{"compound": "YPtSn2", "space_group": "#63", "method": "DFT (r2SCAN)", "formation energy [eV/atom]": -0.74}